Computed values

Task: estimate the r2SCAN on r2SCAN+rVV10 geometries result for an M-phase (P21/c) HfO₂ (1̄01) film with 8 layers of metal ions and vacuum on both sides (3 HCl adsorbed on each surface per 35 Å² cell) (remark: not checked against measurements; some molecules are loosely bound and turn easily; sensitive to the arrangement of H).
Answer: absolute electrostatic potential energy difference between the vacuum regions on either side of the slab 0.00 eV